{"compound": "pair of neutral Mn and Ru atoms in vacuum", "system": "most stable electronic state found", "method": "scalar-relativistic r²SCAN", "ΔE from the lowest to the next-lowest electronic configuration found at R = 1.8 Å [eV]": 0.01, "ΔE from the lowest to the next-lowest electronic configuration found at R = 2 Å [eV]": 0.41}